DFT results

Within PBEsol, the band of the umbrella of SiH3 bonded to C (mixed with the antisymmetric deformation of SiH3 bonded to C; one mode per cell) at the reacting site after the step SiH4(g) → SiH3* + H* (at the two atoms of one dimer (bare Si and bare C)) on pristine Si(001)(2×1) (cell area 2.4 nm²) (remark: another conformer than in r2SCAN+rVV10; the product may have lower forms) is found to have a vibrational frequency in the harmonic approximation of 867 cm-1.
The band of the twist of NH2 bonded to two Si (mixed with the Mo-N stretch of N bonded to Mo and Si; one mode per cell) at the reacting site after the step N-MoF5* + NH3 → N-MoF4(NH2)* + HF (earlier: MoF6 binds at N-H and loses F as HF; one surface proton had also moved) on β-Si3N4(0001) with 6.0 NH2 and 6.0 NH per nm² (1.5 nm² cell) was studied in rev-vdW-DF2 (remark: such values missed their lab check in r2SCAN+rVV10; the product may have lower forms), where its vibrational frequency in the harmonic approximation equals 1110 cm-1.
Within r²SCAN, the H interstitial paired with a Ti monovacancy in rutile (TiO₂) (charge -3, Cs symmetry, local vibrational mode: the highest of 2, mainly a stretch of O-H) (remark: the perfect host has unstable modes in r2SCAN) is found to have a vibrational frequency in the harmonic approximation of 3605 cm-1, a harmonic LVM frequency ω after D-for-H substitution at the defect of 2623 cm-1 and an ω_harm (¹⁶O→¹⁸O, one O at 0.97 Å from defect H) of 3594 cm-1.
Substitutional Be on the Si site in 4H-SiC (space group P6₃mc, hexagonal) (4H polytype, charge -2, C3v symmetry, local vibrational mode: the highest of 3, mostly of atoms other than the defect's Be, in a phonon gap) was studied in PBEsol at r2SCAN's lattice (remark: its lab check passed, but had no case like this), where its vibrational frequency in the harmonic approximation equals 686 cm-1.
The band of the antisymmetric Si-C stretch of CH3 bonded to Si (mixed with the rock of CH3 bonded to Si; 2 modes per cell) at the reacting site after the step O-H* + SiMe3(NMe2) → O-SiMe3* + HNMe2 on (0001)-oriented hexagonal La₂O₃ with a hydroxylated surface (OH coverage: 10.0 nm⁻²) (cell area 1.2 nm²) was studied in PBEsol (remark: such values missed their lab check in r2SCAN+rVV10; one of several forms of this termination; the product may have lower forms), where its intensity-weighted mean harmonic frequency equals 648 cm-1.
Within HSE06 at r2SCAN's lattice, substitutional Si on the Ga site paired with substitutional Ca on the Ga site in hexagonal GaN (charge 0, C1 symmetry, local vibrational mode: the 3rd highest of 9, mainly a stretch of N-Si) (remark: may lie within the host's longitudinal optical band) is found to have a vibrational frequency in the harmonic approximation of 772 cm-1.
Within r2SCAN+rVV10, a gain peak (mostly the O-H stretch of OH bonded to two Hf) in the infrared difference spectrum (after less before, reacting groups only, field normal to the surface, 20 cm-1 line width) of the step O-H* + MoO2Cl2 → O-MoO2Cl* + HCl on hydroxylated monoclinic HfO2(001), with 7.6 bridging OH per nm² (1.1 nm² cell) (remark: such values missed their lab check in r2SCAN+rVV10; the product may have lower forms) is found to have a vibrational frequency in the harmonic approximation of 3836 cm-1.
Within rev-vdW-DF2, the band of the symmetric Pt-C stretch of CH3 bonded to Pt (one mode per cell) at the reacting site after the step Pt(MeCp)Me3 → Pt(MeCp)Me2* + Me* on bare Ir(111) (1.0 nm² cell) (remark: such values missed their lab check in r2SCAN+rVV10; other bonds also changed, which the equation doesn't show; the product may have lower forms) is found to have a vibrational frequency in the harmonic approximation of 502 cm-1.